tetragonal ZrNi5Al4 in P4/mmm, (1 1 0) face, 8.2 Å film / LDA (remark: doubtful: it includes the strain energy of another functional's geometry) / surface energy σ: 2.0 J m⁻²